Relaxed structures from a DFT study of a regular Si-Si bond near the interface of SiO2 on relaxed Si0.25Ge0.75(001)

They can include metastable forms and reference structures, such as a clean host or a free molecule. Learned potentials proposed many of the starting structures, and made any amorphous part.

A reaction's end (Ge70H7NO72Si66), relaxed in r2SCAN:
216
Lattice="11.2212 0 0 0 11.2212 0 0.0683 0.5976 30.4881" pbc="T T T"
O 10.598 5.541 0.112
H 2.371 8.695 0.188
O 11.129 0.321 0.377
O 3.585 11.122 0.438
Ge 6.664 1.264 0.512
Ge 1.536 7.491 0.619
O 5.49 9.424 0.559
Si 4.787 4.913 0.677
Si 0.972 1.489 0.817
Si 6.685 6.402 0.756
Si 9.652 4.49 0.912
Si 10.038 10.411 0.852
Si 2.761 0.376 1.817
Si 5.933 8.409 1.775
Ge 5.61 3.002 1.916
Ge 2.895 5.872 1.874
Ge 8.312 0.243 2.046
Ge 11.069 3.042 2.125
Ge 11.197 8.68 2.059
Ge 8.325 5.755 2.327
Ge 4.166 1.618 3.327
Ge 1.464 4.439 3.338
Ge 4.298 7.303 3.295
Ge 1.554 10.046 3.329
Ge 7.068 9.857 3.373
Ge 9.706 1.623 3.535
Ge 9.81 7.27 3.497
Ge 6.991 4.213 3.581
Ge 5.578 0.11 4.706
Ge 0.028 0.163 4.768
Si 2.824 3.023 4.76
Ge 0.03 5.795 4.801
Ge 5.563 5.772 4.794
Si 2.899 8.647 4.755
Si 8.46 8.634 4.886
Si 8.42 2.969 4.991
Ge 1.429 1.623 6.146
Ge 1.47 7.24 6.139
Ge 6.992 1.509 6.2
Si 4.174 4.381 6.176
Si 9.847 4.397 6.215
Ge 7.035 7.188 6.175
Si 4.215 9.996 6.167
Si 9.86 9.999 6.2
Ge 2.836 0.179 7.556
Ge 0.017 3.001 7.582
Ge 5.585 2.979 7.561
Ge 2.818 5.785 7.571
Ge 8.449 5.784 7.591
Ge 0.03 8.609 7.58
Ge 5.61 8.614 7.56
Ge 8.456 11.364 7.595
Ge 4.2 1.595 9.018
Ge 9.836 1.589 9.007
Ge 7.046 4.346 8.995
Ge 1.432 4.375 9.012
Ge 4.213 7.207 8.991
Ge 9.827 7.211 9.015
Ge 1.453 9.989 9.014
Ge 7.045 9.967 9.008
Si 2.838 3.008 10.404
Si 8.465 2.982 10.393
Ge 5.605 5.764 10.384
Ge 11.21 5.752 10.411
Si 2.852 8.597 10.404
Si 8.428 8.601 10.4
Ge 5.632 11.39 10.411
Ge 11.241 11.386 10.424
Si 9.802 9.971 11.746
Ge 1.462 1.62 11.803
Ge 7.079 1.609 11.796
Si 9.818 4.338 11.786
Si 4.208 4.376 11.772
Ge 1.446 7.166 11.764
Ge 7.027 7.19 11.773
Si 4.237 9.971 11.764
Ge 8.419 5.732 13.147
Ge 11.176 8.552 13.091
Ge 11.241 3.015 13.221
Ge 5.651 3.061 13.163
Ge 2.821 5.723 13.207
Ge 5.586 8.578 13.193
Ge 2.904 11.393 13.156
Ge 8.48 11.373 13.188
Ge 1.388 9.963 14.42
Ge 4.342 1.609 14.582
Ge 9.842 1.605 14.635
Ge 9.836 7.093 14.552
Ge 4.138 7.19 14.635
Ge 7.087 9.922 14.581
Ge 1.449 4.345 14.732
Ge 6.995 4.466 14.681
Si 8.514 8.529 15.931
Si 2.663 8.598 15.915
Si 2.886 2.872 16.048
Si 8.426 3.025 15.98
Ge 0.081 11.351 15.955
Ge 5.761 11.366 16.001
Ge 11.24 5.821 16.132
Ge 5.564 5.922 16.14
Ge 3.771 10.37 17.028
Si 2.041 0.858 17.125
Si 10.313 9.515 17.113
Si 7.227 1.551 17.336
Si 0.837 7.836 17.252
Si 4.274 4.295 17.382
Si 7.062 7.39 17.419
Ge 9.898 4.212 17.481
H 10.915 3.167 17.964
O 8.442 0.915 18.282
O 7.73 6.283 18.399
O 6.494 8.57 18.432
Si 5.56 2.66 18.539
O 3.298 5.075 18.497
H 3.967 10.013 18.498
O 9.901 9.943 18.656
O 1.865 0.795 18.788
O 1.033 7.701 18.902
O 4.371 1.604 18.965
Si 8.879 5.505 19.224
Si 9.021 11.094 19.378
O 0.886 5.207 19.636
Si 2.938 1.578 19.716
Si 2.377 4.616 19.75
O 9.946 6.612 19.769
O 2.283 3.033 19.851
O 6.247 3.141 19.928
Si 6.663 9.172 19.928
Si 0.328 6.696 19.958
O 7.71 10.396 20.033
O 9.979 0.619 20.475
O 8.162 4.822 20.518
O 5.219 9.691 20.482
Si 6.713 4.258 20.979
O 5.58 5.414 20.98
O 7.17 8.006 20.953
O 3.21 0.985 21.179
O 2.974 5.121 21.152
O 3.976 7.501 21.246
O 0.681 7.138 21.466
Si 4.233 5.963 21.668
Si 4.436 8.977 21.718
Si 10.578 11.468 21.947
O 3.142 9.81 22.19
O 10.088 9.948 22.169
O 0.97 11.459 22.185
O 6.823 3.515 22.398
Si 2.579 11.328 22.368
Si 6.968 7.969 22.561
O 5.566 8.749 22.889
O 9.923 1.238 23.039
Si 0.522 6.866 23.046
O 6.952 6.438 23.076
O 4.262 5.791 23.276
O 8.177 8.651 23.34
O 11.034 5.45 23.359
Si 9.695 9.119 23.485
O 10.783 7.97 23.709
O 3.132 0.614 23.803
O 1.95 6.919 23.78
Si 6.569 3.073 23.924
O 5.205 2.234 24.103
Si 9.351 1.953 24.37
O 7.742 2.052 24.351
O 9.933 3.434 24.435
Si 3.259 6.279 24.452
Si 7.211 5.934 24.6
Si 10.178 4.992 24.653
O 6.563 4.454 24.799
O 8.802 5.822 24.811
O 9.69 10.03 24.785
Si 4.089 1.358 24.879
O 3.966 7.449 25.311
O 2.941 5.015 25.392
O 6.589 7.079 25.579
O 9.792 1.183 25.723
O 3.151 2.398 25.679
O 11.016 5.225 26.012
Si 10.226 10.879 26.008
O 4.764 11.557 25.961
O 0.622 10.769 26.13
Si 5.223 7.585 26.314
Si 3.265 3.82 26.42
O 5.212 9.117 26.882
O 4.714 3.977 27.119
Si 4.515 10.563 27.234
O 9.572 10.278 27.361
O 2.905 10.442 27.411
O 5.035 6.54 27.533
Si 1.418 11.039 27.521
O 2.207 3.855 27.618
Si 10.771 5.147 27.603
O 1.31 1.396 27.813
O 9.269 5.65 27.968
O 10.964 3.617 28.148
Si 5.305 5.066 28.153
O 6.879 4.734 28.287
O 0.619 6.167 28.295
Si 1.182 2.891 28.39
Si 10.281 9.771 28.722
O 0.622 10.244 28.69
O 5.072 11.125 28.673
O 10.307 8.175 28.917
H 3.73 7.561 29.034
Si 8.096 5.454 29.064
H 5.204 8.24 29.108
Si 0.169 7.12 29.539
O 4.598 4.995 29.607
O 7.494 6.834 29.728
N 4.416 7.947 29.669
H 7.451 2.386 29.765
O 9.47 10.427 29.948
O 1.557 2.85 29.954
H 4.029 8.771 30.098
O 8.68 4.5 30.255
Si 5.137 11.404 30.306

A reaction's end (Ge70H7NO72Si66), relaxed in r2SCAN:
216
Lattice="11.2212 0 0 0 11.2212 0 0.0683 0.5976 30.4881" pbc="T T T"
H 2.635 8.5 0.017
O 10.68 5.475 0.059
H 4.415 7.346 0.139
O 11.129 0.365 0.352
O 3.558 11.197 0.402
Ge 6.668 1.222 0.489
Ge 1.612 7.479 0.532
Si 4.573 4.919 0.557
O 5.333 9.39 0.609
Si 6.737 6.636 0.711
Si 0.977 1.519 0.827
Si 10.07 10.429 0.841
Si 9.698 4.492 0.905
H 5.903 5.538 1.525
Si 2.774 0.424 1.811
Ge 5.626 3.034 1.821
Ge 2.82 5.855 1.93
Si 5.936 8.52 1.88
Ge 8.338 0.26 2.037
Ge 0.08 8.72 2.001
Ge 11.074 3.048 2.147
Ge 8.418 5.856 2.249
Ge 4.199 1.677 3.297
Ge 4.286 7.321 3.307
Ge 1.593 10.088 3.326
Ge 1.432 4.437 3.396
Ge 7.089 9.945 3.427
Ge 9.707 1.641 3.543
Ge 7.041 4.287 3.479
Ge 9.894 7.318 3.463
Ge 5.586 0.184 4.727
Ge 0.04 0.184 4.764
Si 2.852 3.045 4.763
Ge 0.038 5.838 4.833
Ge 5.591 5.79 4.756
Si 2.901 8.677 4.767
Si 8.505 8.657 4.863
Si 8.412 3.027 4.95
Ge 1.449 1.64 6.141
Ge 7.061 7.209 6.145
Ge 7.009 1.573 6.2
Si 4.205 4.413 6.164
Si 9.844 4.426 6.21
Ge 1.487 7.274 6.159
Si 4.231 10.029 6.165
Si 9.878 10.024 6.2
Ge 5.637 8.64 7.54
Ge 2.848 0.199 7.56
Ge 8.47 0.181 7.581
Ge 0.028 3.026 7.567
Ge 5.596 3.016 7.57
Ge 2.846 5.813 7.568
Ge 8.454 5.808 7.59
Ge 0.038 8.635 7.591
Ge 4.211 1.62 9.018
Ge 9.853 1.615 9.001
Ge 1.447 4.399 8.999
Ge 7.056 4.376 9.003
Ge 4.238 7.236 8.985
Ge 9.833 7.232 9.017
Ge 1.465 10.012 9.019
Ge 7.06 9.996 8.995
Si 2.845 3.03 10.401
Si 8.477 3.002 10.39
Ge 5.616 5.79 10.389
Ge 11.221 5.77 10.405
Si 2.867 8.616 10.401
Si 8.435 8.626 10.396
Ge 0.029 11.409 10.425
Ge 5.642 11.409 10.406
Si 9.812 9.99 11.745
Ge 1.471 1.641 11.803
Ge 7.09 1.625 11.792
Si 4.215 4.397 11.771
Si 9.829 4.356 11.784
Ge 1.458 7.182 11.76
Ge 7.037 7.213 11.775
Si 4.248 9.99 11.763
Ge 8.428 5.748 13.146
Ge 11.185 8.565 13.087
Ge 11.247 3.031 13.223
Ge 5.659 3.076 13.16
Ge 2.827 5.737 13.209
Ge 5.593 8.594 13.195
Ge 2.911 11.409 13.154
Ge 8.487 11.386 13.188
Ge 1.397 9.974 14.418
Ge 4.349 1.623 14.58
Ge 9.848 1.617 14.635
Ge 9.844 7.105 14.552
Ge 4.146 7.202 14.638
Ge 7.095 9.931 14.583
Ge 1.455 4.358 14.733
Ge 7.004 4.477 14.68
Si 8.516 8.533 15.936
Si 2.667 8.607 15.917
Si 2.889 2.88 16.047
Si 8.43 3.031 15.983
Ge 0.085 11.358 15.954
Ge 5.766 11.374 15.995
Ge 11.243 5.829 16.137
Ge 5.568 5.926 16.143
Ge 3.778 10.379 17.027
Si 2.045 0.864 17.122
Si 10.317 9.52 17.111
Si 7.227 1.553 17.335
Si 0.84 7.843 17.257
Si 4.276 4.297 17.385
Si 7.068 7.385 17.429
Ge 9.903 4.214 17.486
H 10.924 3.169 17.961
O 8.437 0.914 18.286
O 7.732 6.271 18.406
Si 5.558 2.658 18.537
O 3.304 5.072 18.506
O 6.502 8.556 18.451
H 3.979 10.024 18.497
O 9.902 9.945 18.654
O 1.865 0.793 18.784
O 1.03 7.706 18.907
O 4.37 1.607 18.978
Si 8.882 5.497 19.236
Si 9.018 11.09 19.378
O 0.891 5.211 19.64
Si 2.933 1.575 19.72
Si 2.379 4.611 19.755
O 9.946 6.608 19.777
O 2.275 3.029 19.853
O 6.26 3.139 19.917
Si 6.668 9.163 19.945
Si 0.329 6.697 19.962
O 7.711 10.389 20.039
O 9.975 0.61 20.48
O 8.166 4.816 20.534
O 5.222 9.685 20.49
Si 6.717 4.241 20.986
O 5.585 5.397 21
O 7.17 8.008 20.986
O 3.191 0.975 21.183
O 2.977 5.106 21.162
O 3.984 7.484 21.234
O 0.679 7.135 21.472
Si 4.234 5.951 21.675
Si 4.427 8.962 21.712
Si 10.565 11.446 21.95
O 3.119 9.782 22.163
O 10.057 9.931 22.171
O 0.955 11.427 22.19
O 6.812 3.476 22.395
Si 2.564 11.299 22.36
Si 6.95 7.971 22.593
O 5.54 8.746 22.903
O 9.917 1.216 23.046
Si 0.499 6.852 23.047
O 6.922 6.443 23.113
O 10.991 5.44 23.34
O 4.253 5.799 23.285
O 8.151 8.655 23.386
Si 9.678 9.112 23.5
O 10.761 7.956 23.711
O 3.132 0.557 23.8
O 1.921 6.889 23.795
Si 6.554 3.028 23.919
O 5.185 2.197 24.111
O 7.715 1.991 24.344
Si 9.325 1.929 24.367
O 9.863 3.428 24.402
Si 3.225 6.231 24.459
Si 10.139 4.976 24.636
Si 7.181 5.904 24.624
O 6.563 4.41 24.792
O 8.775 5.822 24.829
O 9.709 10.03 24.793
Si 4.085 1.293 24.882
O 2.897 4.92 25.33
O 3.913 7.359 25.388
O 6.529 6.997 25.646
O 9.779 1.184 25.73
O 3.135 2.313 25.696
O 10.997 5.178 25.984
Si 10.226 10.883 26.022
O 4.767 11.486 25.959
O 0.62 10.795 26.154
Si 3.258 3.76 26.384
Si 5.171 7.517 26.385
O 5.166 9.047 26.944
O 4.74 3.95 27.014
Si 4.502 10.517 27.252
O 9.574 10.265 27.37
O 2.894 10.417 27.423
Si 1.418 11.033 27.549
O 2.249 3.828 27.62
Si 10.765 5.12 27.577
O 4.988 6.499 27.641
O 1.337 1.382 27.877
O 9.254 5.585 27.956
O 10.993 3.603 28.136
Si 5.273 4.964 28.144
O 0.61 6.172 28.219
O 6.852 4.696 28.343
Si 1.21 2.893 28.411
Si 10.28 9.753 28.732
O 0.621 10.224 28.706
O 5.061 11.087 28.683
O 10.305 8.156 28.934
Si 8.11 5.398 29.086
H 5.082 7.277 29.275
Si 0.198 7.096 29.496
O 4.504 4.775 29.558
H 7.455 2.304 29.723
O 7.565 6.785 29.757
O 1.566 2.903 29.978
O 9.476 10.424 29.956
O 8.718 4.456 30.273
N 5.097 7.206 30.291
Si 5.1 11.378 30.312

A reaction's end (Ge70H7NO72Si66), relaxed in r2SCAN:
216
Lattice="11.2212 0 0 0 11.2212 0 0.0683 0.5976 30.4881" pbc="T T T"
O 10.555 5.59 0.118
O 11.132 0.318 0.359
Ge 6.662 1.181 0.527
Ge 1.667 7.429 0.491
O 5.379 9.309 0.484
O 3.574 11.127 0.472
Si 4.794 4.824 0.731
Si 6.68 6.387 0.737
Si 0.968 1.486 0.814
Si 10.075 10.373 0.828
Si 9.633 4.504 0.903
Si 5.885 8.376 1.735
Si 2.755 0.383 1.84
Ge 2.904 5.822 1.881
Ge 8.337 0.186 2.04
Ge 5.658 2.937 1.952
Ge 0.094 8.649 1.968
Ge 11.053 3.042 2.108
Ge 8.304 5.75 2.338
Ge 1.455 4.41 3.339
Ge 4.297 7.269 3.296
Ge 7.049 9.822 3.339
Ge 1.575 10.029 3.326
Ge 4.162 1.61 3.35
Ge 9.858 7.274 3.429
Ge 9.709 1.598 3.518
Ge 7.003 4.195 3.604
Ge 5.584 11.31 4.699
Ge 0.033 0.141 4.755
Si 2.82 3.012 4.772
Ge 0.027 5.787 4.784
Ge 5.564 5.751 4.804
Si 2.911 8.626 4.754
Si 8.477 8.613 4.837
Si 8.437 2.941 4.994
Ge 1.431 1.598 6.145
Ge 1.471 7.225 6.131
Ge 6.996 1.489 6.196
Si 4.171 4.367 6.185
Si 9.858 4.382 6.21
Ge 7.06 7.171 6.155
Si 4.227 9.976 6.166
Si 9.854 9.983 6.18
Ge 5.631 8.596 7.549
Ge 2.843 0.16 7.553
Ge 0.024 2.986 7.58
Ge 5.587 2.962 7.559
Ge 2.817 5.776 7.573
Ge 8.457 5.765 7.586
Ge 0.028 8.597 7.566
Ge 8.46 11.346 7.589
Ge 4.204 1.58 9.018
Ge 9.838 1.576 9.001
Ge 7.049 4.333 8.99
Ge 1.435 4.362 9.013
Ge 4.222 7.197 8.984
Ge 9.831 7.197 9.01
Ge 1.452 9.974 9.007
Ge 7.051 9.953 9.007
Si 2.843 2.996 10.405
Si 8.466 2.969 10.389
Ge 11.212 5.741 10.411
Ge 5.609 5.752 10.381
Si 2.856 8.586 10.397
Si 8.434 8.588 10.399
Ge 0.022 11.375 10.42
Ge 5.636 11.378 10.41
Si 9.806 9.961 11.746
Ge 1.462 1.61 11.801
Ge 7.082 1.599 11.796
Si 9.818 4.327 11.783
Si 4.212 4.367 11.773
Ge 1.45 7.156 11.762
Ge 7.029 7.179 11.772
Si 4.237 9.962 11.762
Ge 8.42 5.722 13.147
Ge 11.181 8.543 13.092
Ge 11.241 3.006 13.219
Ge 5.655 3.054 13.166
Ge 2.825 5.715 13.208
Ge 5.588 8.571 13.189
Ge 2.905 11.387 13.155
Ge 8.484 11.365 13.188
Ge 1.391 9.958 14.422
Ge 4.339 1.606 14.583
Ge 9.844 1.599 14.638
Ge 9.835 7.085 14.553
Ge 4.141 7.186 14.635
Ge 7.085 9.918 14.58
Ge 1.447 4.339 14.729
Ge 6.998 4.46 14.687
Si 8.51 8.524 15.929
Si 2.666 8.595 15.917
Si 8.431 3.019 15.987
Ge 0.085 11.346 15.96
Ge 5.758 11.363 15.998
Si 2.882 2.87 16.05
Ge 11.243 5.815 16.136
Ge 5.564 5.921 16.144
Ge 3.773 10.367 17.035
Si 2.043 0.857 17.133
Si 10.314 9.504 17.107
Si 7.221 1.546 17.335
Si 0.841 7.831 17.255
Si 4.267 4.299 17.383
Si 7.064 7.388 17.427
Ge 9.906 4.206 17.491
H 10.926 3.163 17.973
O 8.426 0.891 18.277
O 7.744 6.275 18.392
Si 5.559 2.671 18.533
O 3.306 5.077 18.514
O 6.5 8.553 18.459
H 3.976 10.01 18.504
O 9.895 9.924 18.649
O 1.872 0.802 18.796
O 1.039 7.708 18.905
O 4.376 1.615 18.975
Si 8.892 5.509 19.229
Si 9.019 11.076 19.371
Si 2.943 1.588 19.725
O 0.9 5.224 19.667
Si 2.389 4.624 19.772
O 9.955 6.621 19.77
O 2.283 3.041 19.863
O 6.244 3.187 19.909
Si 0.335 6.713 19.973
Si 6.668 9.156 19.955
O 7.721 10.375 20.05
O 9.991 0.616 20.445
O 8.168 4.844 20.529
O 5.227 9.689 20.502
Si 6.716 4.281 20.98
O 5.587 5.44 21.024
O 7.16 7.993 20.993
O 3.219 0.997 21.188
O 2.99 5.12 21.178
O 3.969 7.512 21.276
O 0.675 7.174 21.48
Si 4.232 5.978 21.708
Si 4.438 8.986 21.742
Si 10.588 11.467 21.916
O 3.154 9.829 22.216
O 10.057 9.963 22.152
O 0.976 11.437 22.159
O 6.832 3.517 22.384
Si 2.581 11.343 22.375
Si 6.954 7.968 22.604
O 5.559 8.763 22.921
O 9.967 1.267 22.998
Si 0.527 6.925 23.066
O 6.912 6.454 23.158
O 4.247 5.824 23.319
O 11.036 5.511 23.388
O 8.173 8.648 23.367
Si 9.68 9.153 23.486
O 10.793 8.033 23.73
O 3.103 0.656 23.813
O 1.96 7.003 23.79
Si 6.589 3.049 23.9
O 5.211 2.234 24.077
O 7.745 1.982 24.274
Si 9.359 1.969 24.313
O 9.844 3.485 24.342
Si 3.231 6.308 24.487
Si 10.151 5.018 24.647
Si 7.194 5.92 24.667
O 6.619 4.403 24.813
O 8.796 5.875 24.849
O 9.653 10.101 24.759
Si 4.09 1.386 24.875
O 2.81 5.02 25.353
O 3.946 7.397 25.436
O 9.837 1.241 25.683
O 3.196 2.445 25.697
O 6.533 6.981 25.712
O 4.771 11.587 25.95
O 10.991 5.145 26.015
Si 10.235 10.922 25.981
O 0.625 10.781 26.088
Si 3.224 3.882 26.411
Si 5.201 7.601 26.438
H 7.206 1.272 26.489
O 5.243 9.167 26.862
O 4.664 4.193 27.078
Si 4.516 10.585 27.218
O 9.592 10.318 27.339
O 2.904 10.418 27.326
N 7.256 1.695 27.407
H 6.711 2.549 27.361
H 8.22 1.984 27.529
Si 1.432 11.026 27.479
O 2.188 3.853 27.625
Si 10.736 5.078 27.602
O 1.339 1.381 27.791
O 5.002 6.724 27.788
O 9.228 5.583 27.943
O 10.941 3.55 28.152
Si 5.232 5.179 28.225
O 6.797 4.776 28.341
O 0.581 6.088 28.295
Si 1.183 2.863 28.388
Si 10.304 9.764 28.684
O 0.644 10.236 28.655
O 4.975 11.137 28.68
O 10.346 8.163 28.851
Si 8.074 5.448 29.067
Si 0.175 7.092 29.508
O 4.514 4.977 29.658
O 7.536 6.845 29.739
H 7.441 2.381 29.824
O 1.568 2.83 29.948
O 9.499 10.393 29.928
O 8.672 4.489 30.248
Si 5.092 11.344 30.3
H 2.741 9.049 30.45

A reaction's end (Ge70H7NO72Si66), relaxed in r2SCAN:
216
Lattice="11.2212 0 0 0 11.2212 0 0.0683 0.5976 30.4881" pbc="T T T"
O 10.715 5.77 0.299
O 11.141 0.274 0.391
Ge 1.818 7.407 0.446
Si 4.944 4.465 0.494
O 5.322 9.194 0.486
O 3.605 11.091 0.46
Ge 6.699 0.96 0.65
H 7.243 3.896 0.75
Si 1.002 1.443 0.768
Si 9.854 4.505 0.848
Si 7.141 6.694 0.8
H 5.705 5.951 0.886
Si 10.143 10.282 0.859
Ge 3.069 5.705 1.733
Si 2.755 0.308 1.822
Si 5.963 8.444 1.802
Ge 0.188 8.55 1.944
Ge 5.541 2.703 2.048
Ge 8.445 0.095 2.115
Ge 11.185 3.023 2.103
Ge 8.46 5.611 2.371
Ge 4.366 7.178 3.237
Ge 1.587 4.395 3.313
Ge 1.601 9.96 3.322
Ge 9.954 7.205 3.447
Ge 7.099 9.822 3.427
Ge 4.1 1.439 3.464
Ge 9.794 1.601 3.505
Ge 6.988 4.118 3.56
Ge 0.077 0.102 4.75
Si 2.976 8.557 4.714
Si 2.848 2.969 4.805
Ge 0.125 5.729 4.79
Ge 5.61 5.702 4.79
Si 8.532 8.533 4.847
Ge 5.618 11.25 4.79
Si 8.468 2.91 4.965
Ge 1.543 7.18 6.131
Ge 1.457 1.549 6.163
Ge 7.049 1.466 6.212
Si 4.228 4.318 6.19
Si 9.905 4.335 6.192
Ge 7.105 7.103 6.16
Si 4.259 9.882 6.189
Si 9.899 9.935 6.172
Ge 0.045 2.934 7.584
Ge 5.638 2.927 7.575
Ge 2.87 5.726 7.578
Ge 8.509 5.711 7.585
Ge 5.672 8.523 7.564
Ge 0.081 8.554 7.557
Ge 2.879 11.322 7.555
Ge 8.503 11.297 7.587
Ge 4.239 1.534 9.011
Ge 9.867 1.529 9.011
Ge 1.465 4.319 9.004
Ge 7.093 4.296 9.002
Ge 4.26 7.142 9.002
Ge 9.872 7.159 9
Ge 1.485 9.932 9.014
Ge 7.083 9.91 9.002
Si 8.498 2.926 10.397
Si 2.872 2.953 10.395
Ge 0.023 5.702 10.403
Ge 5.648 5.708 10.395
Si 2.888 8.543 10.4
Si 8.469 8.549 10.391
Ge 0.054 11.333 10.426
Ge 5.668 11.336 10.406
Si 9.83 9.922 11.745
Ge 1.49 1.577 11.8
Ge 7.105 1.56 11.796
Si 4.236 4.323 11.769
Si 9.847 4.295 11.782
Ge 1.473 7.118 11.759
Ge 7.062 7.149 11.773
Si 4.265 9.927 11.759
Ge 8.449 5.692 13.146
Ge 11.203 8.506 13.089
Ge 0.044 2.975 13.217
Ge 5.676 3.014 13.163
Ge 2.844 5.676 13.199
Ge 5.614 8.54 13.188
Ge 8.505 11.328 13.187
Ge 2.932 11.353 13.152
Ge 1.407 9.931 14.412
Ge 4.359 1.574 14.583
Ge 9.858 1.572 14.631
Ge 9.855 7.058 14.557
Ge 4.151 7.158 14.619
Ge 7.103 9.89 14.584
Ge 1.465 4.31 14.729
Ge 7.012 4.434 14.675
Si 8.528 8.499 15.933
Si 2.68 8.569 15.905
Ge 0.1 11.321 15.948
Si 2.901 2.842 16.044
Si 8.439 2.993 15.975
Ge 5.773 11.336 16.003
Ge 0.036 5.787 16.137
Ge 5.569 5.896 16.124
Ge 3.782 10.34 17.027
Si 2.056 0.832 17.125
Si 10.323 9.495 17.113
Si 0.85 7.817 17.243
Si 7.222 1.536 17.335
Si 4.268 4.286 17.376
Si 7.055 7.368 17.409
Ge 9.904 4.181 17.482
H 10.917 3.135 17.974
O 8.435 0.897 18.276
O 7.703 6.231 18.367
O 6.496 8.539 18.432
Si 5.559 2.664 18.54
O 3.283 5.084 18.47
H 3.976 9.982 18.496
O 9.915 9.941 18.651
O 1.879 0.778 18.785
O 1.046 7.702 18.892
O 4.377 1.606 18.982
Si 8.87 5.494 19.202
Si 9.02 11.081 19.375
O 0.873 5.221 19.636
Si 2.932 1.59 19.713
Si 2.366 4.628 19.731
O 9.93 6.631 19.688
O 2.264 3.043 19.799
O 6.259 3.173 19.909
Si 0.305 6.71 19.938
Si 6.653 9.154 19.928
O 7.712 10.368 20.02
O 9.965 0.63 20.466
O 8.164 4.85 20.519
O 5.207 9.691 20.459
Si 6.721 4.271 20.985
O 5.569 5.409 21.029
O 7.136 7.996 20.971
O 2.971 5.117 21.134
O 3.182 1.032 21.192
O 3.954 7.506 21.218
O 0.589 7.171 21.448
Si 4.207 5.975 21.678
Si 4.401 8.988 21.691
Si 10.553 11.5 21.949
O 3.114 9.837 22.15
O 10.015 10.001 22.187
O 0.945 11.46 22.176
O 6.877 3.5 22.38
Si 2.554 11.35 22.365
Si 6.911 7.984 22.58
O 5.507 8.769 22.88
O 9.932 1.3 23.032
Si 0.455 6.937 23.037
O 6.888 6.468 23.122
O 4.183 5.843 23.29
O 11.014 5.511 23.397
O 8.097 8.705 23.355
Si 9.613 9.172 23.5
O 1.906 7.09 23.704
O 10.697 8.02 23.703
O 3.104 0.629 23.804
Si 6.583 3.064 23.902
O 5.204 2.238 24.019
O 7.732 2.025 24.359
Si 9.345 1.991 24.372
O 9.858 3.497 24.424
Si 3.161 6.397 24.426
Si 7.156 5.946 24.643
Si 10.129 5.05 24.676
Si 4.052 1.454 24.835
O 6.57 4.436 24.777
O 8.756 5.891 24.824
O 9.602 10.077 24.803
O 2.686 5.162 25.337
O 3.895 7.532 25.304
O 3.123 2.573 25.525
O 6.468 7.037 25.638
O 9.828 1.226 25.718
O 4.701 0.513 26.002
O 10.959 5.247 26.037
Si 10.207 10.906 26.008
O 0.599 10.727 26.097
Si 3.164 3.973 26.313
Si 5.14 7.701 26.323
O 5.246 9.266 26.743
O 4.638 4.304 26.881
Si 4.499 10.639 27.191
O 9.578 10.319 27.383
O 2.903 10.418 27.354
Si 1.426 11.033 27.463
O 2.217 3.858 27.593
Si 10.659 5.086 27.62
O 1.369 1.399 27.69
O 4.834 6.851 27.668
O 9.174 5.618 27.937
O 10.934 3.523 28.049
O 6.795 5.106 28.025
Si 5.197 5.307 28.015
Si 1.176 2.871 28.309
O 0.561 5.993 28.385
Si 10.331 9.759 28.7
O 0.646 10.307 28.684
O 5.039 11.129 28.667
O 10.45 8.163 28.827
Si 8.002 5.448 29.123
O 4.445 5.005 29.44
Si 0.264 7.105 29.517
O 7.749 6.995 29.768
H 7.468 2.149 29.902
O 1.544 2.777 29.882
H 6.681 3.735 30.004
O 9.515 10.323 29.975
O 9.099 4.51 30.072
Si 5.105 11.244 30.302
N 6.749 4.668 30.41
H 2.863 9.081 30.467
